We ran ωB97M-V/C-PCM//B3LYP-D4 on Si–N bond scission by NH4⁺/HF2⁻ in water for the Si(NH2)2(OH)-NH2 cluster model of silicon nitride (3 extra explicit H2O, [preassociated etchant] = 1 M, associative mechanism) (remark: this method missed its lab check) and found that its ΔGRC relative to isolated reactants (T = 25 °C) is 4.1 kJ/mol, its Gibbs free energy of the first transition state (Si-F bond formation) relative to the separated reactants at 25 °C is 26.9 kJ/mol, its Gibbs energy of the addition intermediate at 25 °C measured from the isolated reactants is -26.0 kJ/mol, its Gibbs free energy of TS2 (Si–N bond cleavage) relative to the separated reactants at 25 °C is -18.7 kJ/mol and its free energy of the product complex with respect to the isolated reactants at 25 °C is -97.4 kJ/mol.
We ran ωB97M-V/C-PCM//B3LYP-D4 on the aqueous cleavage of the Si-O bond of SiH(OSiH3)2-OSiH3 (a cluster model of hydrogen silsesquioxane) by HF2⁻ (3 further explicit waters, etchant at 1 mol/L, associative path) (remark: this method missed its lab check) and found that its ΔGRC relative to isolated reactants (T = 25 °C) is 43.9 kJ/mol, its ΔG(INT1, adduct) at 25 °C relative to separated reactants is 43.1 kJ/mol, its ΔG(TS2, 2 H transfers) vs. separated reactants at 25 °C is 60.2 kJ/mol, its ΔG(separated reactants → adduct Int2) at 25 °C is 45.3 kJ/mol, its ΔG(INT3, adduct) vs. separated reactants at 25 °C is 49.2 kJ/mol and its ΔG(separated reactants → Si-O cleavage TS3) at 25 °C is 52.2 kJ/mol.